| Crystal | Space group | System | Functional | Remark | net magnetization [Bohr magnetons per atom] | measured |
|---|---|---|---|---|---|---|
| Co3Zn2O8 | P63mc | -0.5% biaxial strain in the (0001) plane | r2SCAN meta-GGA | - | 0.23 | - |
| FeCoNi2 | Pmmm | -3% biaxial strain in the (001) plane, other dimensions held | DFT (PBEsol) | - | 1.36 | - |
| YCo₃ | R3̄m | ε_biax = -0.8% in the (0001) plane | DFT (PBEsol) | - | 0.80 | unstrained YCo3 (R-3m): saturation moment per atom = 0.38 μB (crystalline, average Co moment) |
| TlFeO₃ | R3̄c | FM state | LAK | - | 0.98 | - |
| FeNi₅ | P3̄m1 | - | vdW-DF-C09 | - | 0.95 | - |
| CrNbS₄ | - | 2D form, cell parameters taken from CrNbSe₄ | DFT (PBE) | - | 0.48 | - |
| SmRh₂InBi | I4mm | - | r2SCAN meta-GGA | - | 1.19 | - |
| BaMnPAs | I4/mmm | - | DFT (PBEsol) | - | 0.00 | - |
| Fe3Co4Ni5 | Pmm2 | +5.4% shear strain between [001] and [010] | r2SCAN meta-GGA | - | 1.57 | - |
| CuNiRh₂F₁₂ | P1̄ | - | r2SCAN meta-GGA | - | 0.31 | - |
| SrMnBi₂ | P4/nmm | - | SCAN | - | 0.00 | - |
| CsFeS₂ | Immm | ε_[010] = +1.5%, uniaxial | DFT (PBE) | doubtful: it relaxed to a cell whose proportions differ from the given one's by over 8% | 0.00 | - |
| CrFe₃O₆ | R3 | - | DFT (PBE) | - | 0.75 | - |
| PdNi | C2/m | - | rSCAN | - | 0.56 | - |
| AuInCr₄S₈ | F4̄3m | FM state | r2SCAN meta-GGA | - | 0.86 | - |
| LiFeTiO₄ | C2 | - | PBEsol+U | - | 0.00 | LiFeTiO4 (spinel, Fd-3m): saturation moment per atom = 0.011 μB (not the sample quenched from 1000 C) |
| EuScMn₄P₄ | P2/m | ε_[010] = +1.6%, uniaxial | DFT (PBEsol) | - | 1.41 | - |
| Li₄In₃FeO₈ | C2/m | - | PBE+U | - | 0.31 | - |
| MnCoIn2 | Fm-3m | at 3 GPa | DFT-LDA | - | 1.04 | - |
| MnFePdNi5 | P4/mmm | - | DFT (PBEsol) | - | 1.21 | - |
| CrSBr | - | 2D form, uniaxial strain εyy = -1.2%, y in-plane and ⊥ shortest lattice vector | PBE+U | - | 1.00 | - |
| KMnSe₂O₈ | P1̄ | - | PBE+U | - | 0.33 | - |
| L10 NiFe | P4/mmm | - | DFT (PBE) | - | 1.62 | Fe0.5Ni0.5 (alloy, Fm-3m): saturation moment per atom = 1.56 μB (single crystal, 300 K, disordered, volume magnetization) |
| WVSSe₃ | P3m1 | cell parameters taken from WMoSSe₃ | r2SCAN meta-GGA | - | 0.16 | - |
| Fe₅Co₂MnPtNi | Pm | - | optB86b-vdW | - | 1.93 | - |
| Co₆HgSn | R3̄m | - | DFT (PBEsol) | - | 1.05 | - |
| Eu2STe | R-3m | - | DFT (PBEsol) | - | 3.48 | - |
| Ba2Mn2Sb3Bi | I4mm | +3% biaxial strain in the (001) plane | DFT (PBE) | - | 0.00 | - |
| Co₂PtNi | Cmmm | - | DFT (PBE) | - | 1.12 | - |
| Co₄Pb₂O₉F₂ | C2/m | - | PBE+U | - | 0.58 | - |
| Ti₂CrMoAl₁₂ | P4/mmm | +2.25% [100] uniaxial strain, lateral dimensions fixed | r2SCAN meta-GGA | - | 0.13 | - |
| VNbO₄ | P4̄2₁m | AFM, alternating (100) planes | r2SCAN meta-GGA | - | 0.00 | - |